Computed values

RPBE//rev-vdW-DF2 gives the reaction MoHCp2* → MoCp2* + H* on Si-terminated Mo5Si3(110) (remark: this method puts whole depositions too far uphill) a reaction energy E$_{rxn}$, non-interacting separate adsorbates of -0.53 eV. rev-vdW-DF2 gives the reaction Ir(cyclo[CCHCHCHCH])* → Ir* + cyclo[CCHCHCHCH]* on Al/Ir-terminated IrAl(110) precovered with 4.9 AlCl per nm² (surface cell area 1.02 nm²) (remark: this method puts whole depositions too far uphill; the layer rearranges into a higher form than its reference, and a lower one may exist; an adsorbed state may be short-lived) a reaction energy E$_{rxn}$, non-interacting separate adsorbates of 0.87 eV. RPBE//rev-vdW-DF2 gives Hf(NH$_{3}$)Br$_{4}$(a) → Hf(NH$_{2}$)Br$_{4}$(a) + H(a) on HfN(100)-Hf/N (remark: this method puts whole depositions too far uphill) a reaction energy E$_{rxn}$, non-interacting separate adsorbates of -0.65 eV. r2SCAN on r2SCAN+rVV10 geometries gives the reaction Si-O + H2S → Si-SH + H-O of one molecule with one Si-O bond in non-crystalline silicon oxycarbide containing 9 atom % C but no H (simulation cell Si$_{42}$C$_{10}$O$_{64}$) (lowest-lying among such bonds considered) (remark: the same calculation in r2SCAN+rVV10 missed its lab check on reaction energies; the glass is a bond-switching model) a Δ$_{r}$E relative to the infinitely separated molecule and glass, negative if exoergic of -0.63 eV. RPBE//rev-vdW-DF2 predicts that the reaction Sc(N(CH3)2)* + H* → Sc* + HN(CH3)2* on Sc/Si-terminated ScSi(010) (axes c < a < b) (remark: this method puts whole depositions too far uphill) has a reaction energy E$_{rxn}$, non-interacting separate adsorbates of 1.13 eV. rev-vdW-DF2//r2SCAN+rVV10 predicts that the reaction AsH2* + H* → AsH* + H2(g) (elimination from an adsorbed fragment; the group's H leaves with the other site's H) at two bonded surface atoms (Ga-AsH2 and Sb-H) on GaSb (110) surface, otherwise clean (1.58 nm² surface cell) (remark: not checked against measurements; the path's product lies well above the lowest) has a reaction energy including product desorption of 0.22 eV, a reaction energy with products still adsorbed of 0.18 eV and a desorption energy of the gas-phase product of 0.04 eV. rev-vdW-DF2 gives the reaction Ti(cyclo[CCHCHCHCH])Cl3* → TiCl3* + cyclo[CCHCHCHCH]* on Si-terminated C49-TiSi2(021) (axes a < c < b) (remark: this method puts whole depositions too far uphill; the surface itself rearranges) a reaction energy E$_{rxn}$, non-interacting separate adsorbates of 0.06 eV. optB88-vdW//rev-vdW-DF2 predicts that *Al(C$_{2}$H$_{5}$)F → *Al(C$_{2}$H$_{5}$) + *F on NiAl(100) (Al-terminated) (remark: this method puts whole depositions too far uphill) has a reaction energy E$_{rxn}$, non-interacting separate adsorbates of -0.40 eV.